Simulation summary

rhombohedral AsIn8P7 (R3), -3.6% uniaxial strain along [0001] by PBE+D3 -> strain energy per atom 8.679 meV atom⁻¹, uniaxial stress (tension positive) -3.159 GPa